formula  symmetry  method  remark  result
C4H5N3O5  P-1  hybrid DFT (HSE06)  -  theoretical least direct gap 3.67 eV; theoretical band gap with spin-orbit coupling 3.61 eV
ordered Ba0.5Ca0.5AgAs  P-3m1  hybrid DFT (HSE06)  -  theoretical least direct gap 0.58 eV; theoretical band gap with spin-orbit coupling 0.53 eV
rutile-type CuF2  P4_2/mnm  r2SCAN+U  -  theoretical least direct gap 2.35 eV
CmCl3  P63/m  hybrid DFT (HSE06)  -  theoretical least direct gap 5.61 eV; theoretical band gap with spin-orbit coupling 5.26 eV
Ba3As2S8  P-3m1  r2SCAN+rVV10  -  theoretical least direct gap 1.45 eV
MgMnWO6  P4_2nm  hybrid DFT (HSE06)  -  theoretical least direct gap 2.33 eV; theoretical band gap with spin-orbit coupling 2.33 eV
Ca3Pm2UN6  C2/m  hybrid DFT (HSE06)  4f levels left out  theoretical least direct gap 2.56 eV; theoretical band gap with spin-orbit coupling 2.33 eV; theoretical least direct gap with spin-orbit coupling 2.48 eV
LaSc3S6  P2_1/m  hybrid DFT (HSE06)  -  theoretical least direct gap 1.45 eV; theoretical band gap with spin-orbit coupling 1.44 eV